At the r²SCAN level, V4Ru5Ir [C2/m] shows a D(E_F) of 0.65 per eV per atom.
At the r²SCAN level, YPd2CuAl4 [R-3m] shows a D(E_F) of 0.33 per eV per atom.
According to r²SCAN, Ag6MoF12 [R-3] has a D(E_F) of 0.39 per eV per atom.
At the r2SCAN+U level, RbCr2HfO8 [C2/m] shows a D(E_F) of 0.24 per eV per atom.